DFT results

Mg3W2O10 (Pbcn) by r2SCAN+U -> calculated band gap 1.03 eV
LaAlGe3O9 (R-3) by r2SCAN meta-GGA -> density 5.53 g/cm³, energy above competing phases 68 meV/atom, cohesive energy 5.61 eV/atom
Y4RhSe3 (Cmmm), (010) surface by r2SCAN meta-GGA (remark: on the Y2RhSe side of (010), next to Rh and Y) -> barrier to splitting adsorbed N2 in r2SCAN 0.60 eV, transition-state energy for splitting N2 in r2SCAN -0.49 eV, energy of N2's fragments side by side in r2SCAN -1.29 eV
Cu2HfO4 (I4_1/a) by r2SCAN+U -> bulk modulus 220 GPa